Calculated properties

When K2AgNpCl8 (space group P2/m) is calculated with r2SCAN+rVV10 shifted to the HSE06 gap, the b-axis refractive index at 589 nm is 1.22, the index of refraction at 31° to the a-axis for a wavelength of 589 nm is 1.80 and the n at 589 nm along the indicatrix axis 35° from the crystallographic c axis is 1.99.
When SrAgNiF6 (space group P21/c) is calculated with r2SCAN+U shifted to the HSE06 gap, the n at 589 nm along the indicatrix axis 38° from the crystallographic c axis is 2.00, the b-axis refractive index at 589 nm is 2.12 and the index of refraction at 42° to the a-axis for a wavelength of 589 nm is 2.81.
We ran r2SCAN+U shifted to the HSE06 gap on Ac2FeRhO6 (space group P21/c) and found that its b-axis refractive index at 589 nm is 2.52, its n at 589 nm along the indicatrix axis 15° from the crystallographic c axis is 2.53 and its index of refraction at 21° to the a-axis for a wavelength of 589 nm is 2.55.
When Sr5As3F (space group I4/mcm) is calculated with r2SCAN+rVV10 shifted to the HSE06 gap, the no(589 nm) is 3.31 and the refractive index at 589 nm for light polarized along c is 3.37.